{"compound": "α-alumina", "system": "Mo_Al, charge -1, spin 1, about C3 symmetry, nucleus: Al with 6 O at 1.88 to 2.00 Å, 2.53 Å from the atom with the most spin", "method": "PBEsol on HSE06 geometries", "quadrupole coupling constant CQ(²⁷Al) [MHz]": -1.24, "spin density integrated over the atom's Voronoi cell [electrons]": -0.006}
{"compound": "wurtzite AlN", "space_group": "P63mc", "system": "S on N's site next to Ti on Al's site, charge 0, spin 1, about C3v symmetry, nucleus: Al with 4 N at 1.89 to 1.93 Å, 4.35 Å from the atom with the most spin", "method": "HSE06", "quadrupole coupling constant CQ(²⁷Al) [MHz]": 3.55, "electric field gradient asymmetry parameter": 0.00, "spin density integrated over the atom's Voronoi cell [electrons]": 0.004, "spin-up minus spin-down s occupation in the atom's PAW sphere [electrons]": -0.001, "d contribution to the site's PAW-sphere spin magnetisation [electrons]": 0.001}